Calculated properties

Formula	Symmetry	System	Theory	d(Ta–O) of the most stretched bond at tensile strain ε = 10% [Å]
lithium tantalate	R3c	LiNbO3-type, uniaxial tension along [2-1-13], other stress components relaxed	DFT-r2SCAN	2.497